DFT results

At the DFT-r2SCAN level, the (101) facet of Sc12MgCo5 (space group Immm) (remark: perhaps lowered by a distortion) shows a surface energy γ of 1.36 J/m^2.
According to r2SCAN+rVV10, the (113) facet of Cu8Zn3 (space group C2/m) has a surface energy γ of 1.67 J/m^2.
According to DFT-r2SCAN, the (010) facet of Ba2NbO(PO4)2F (space group P1) has a surface energy γ of 0.39 J/m^2.
At the DFT-r2SCAN level, the (110) facet of CaAs2S2F4 (space group I4/mmm) (remark: perhaps lowered by a distortion) shows a surface energy γ of 0.41 J/m^2.
At the DFT-r2SCAN level, the (111) facet of Zr3Ga2 (space group P4/mbm) shows a surface energy γ of 1.88 J/m^2.
According to DFT-r2SCAN, the (032) facet of Na2ZnGeO4 (space group Pc) (remark: may be polar) has a surface energy γ of 0.77 J/m^2.
According to DFT-PBEsol, the (0001) surface of ThNi2 (space group P6/mmm) (no spin) has a surface energy γ of 1.74 J/m^2.
At the DFT-r2SCAN level, the (001) facet of Fe13Ge2 (space group C2/m) shows a surface energy γ of 2.16 J/m^2.